AsLa8NP2S3 in C2/m, no. 12 was studied in PET-OMat-S (machine-learned potential), where its formation energy equals -1.7 eV per atom. AgVZr in P4/nmm, no. 129 was studied in PBEsol, where its formation energy equals 0.0 eV per atom. Within r2SCAN+D3(BJ), a nanosheet of AsCuSe2 in Pnma, no. 62 (layer number N = 1) is found to have a formation energy of 0.0 eV per atom. Nb3ReSe8 in Cm was studied in PBEsol (remark: doubtful: it includes the strain energy of another functional's geometry), where its formation energy equals -0.8 eV per atom. Al3As2InSb2 in Cm, no. 8 was studied in r²SCAN, where its formation energy equals -0.4 eV per atom. Au2Ba in I4_1/amd, no. 141 was studied in vdW-DF (remark: doubtful: it includes the strain energy of another functional's geometry), where its formation energy equals -0.8 eV per atom. Within SevenNet-0 (machine-learned potential), B4C2CoRh3Y2 in C222, no. 21 is found to have a formation energy of -0.6 eV per atom. Within SevenNet-0 (machine-learned potential), O4Sc4Se4Ti in C2/m, no. 12 is found to have a formation energy of -2.5 eV per atom. Within r2SCAN+SOC, YTa3N6 in P21/m is found to have a formation energy of -1.4 eV per atom. Within LDA, Co6FeNiPd2 in Amm2, no. 38 (remark: doubtful: it includes the strain energy of another functional's geometry) is found to have a formation energy of 0.1 eV per atom. Bi2O2Sr2Te3 in C2/m, no. 12 was studied in r2SCAN+D4, where its formation energy equals -1.5 eV per atom. Within PBEsol, ordered BaSn0.75Ge2.25 in Cm, no. 8 is found to have a formation energy of -0.4 eV per atom. ordered Sn0.25Ge0.75 in R-3, no. 148 was studied in PET-OMat-S (machine-learned potential), where its formation energy equals 0.1 eV per atom. Experimentally, GeMo3 (Pm-3n) has a formation enthalpy of -21 kJ/mol. Within PBEsol, A15 GeMo3 in Pm-3n, no. 223 is found to have a formation energy of -0.2 eV per atom. CsNa3La2Ru2O12 in P-4m2 was studied in PBEsol, where its formation energy equals -1.7 eV per atom. Within PET-OMat-S (machine-learned potential), ordered Cd0.6Hg0.4Te in Imm2, no. 44 is found to have a formation energy of -0.3 eV per atom. Within LDA, HfZrN2 in Pmmn (remark: doubtful: it includes the strain energy of another functional's geometry) is found to have a formation energy of -2.1 eV per atom. CaRu4Y5 in P4/mmm, no. 123 was studied in rMS-RPBEl (remark: doubtful: it includes the strain energy of another functional's geometry), where its formation energy equals -0.2 eV per atom. HfSb2ScTi2 in I4mm, no. 107 was studied in r²SCAN, where its formation energy equals -0.7 eV per atom. TeTi2 in C2/m, no. 12 was studied in PET-OMat-S (machine-learned potential), where its formation energy equals -0.5 eV per atom. CrGaTa3V3 in R3, no. 146 was studied in HSE06, where its formation energy equals 0.1 eV per atom. As2BaCaZn in Cmc2_1, no. 36 was studied in PET-MAD-S 1.6 (machine-learned potential), where its formation energy equals -1.2 eV per atom. Zr6IrBiSb in P-6 was studied in TM, where its formation energy equals -0.7 eV per atom. Within LDA, CoPt5 in P4/mmm, no. 123 (remark: doubtful: it includes the strain energy of another functional's geometry) is found to have a formation energy of 0.0 eV per atom.